a free-standing (100) film of 6 cation layers cut from polar orthorhombic (Pca21) ZrO2 (polar axis c, with 3 H2O taken up on each face per 26 Å² cell) was studied in r²SCAN+rVV10 (remark: not checked against measurements; some molecules are loosely bound and turn easily; sensitive to the arrangement of H), where its mean Bader charge of H2O bound to no cations (at the face with the lower vacuum level) equals -0.02 e.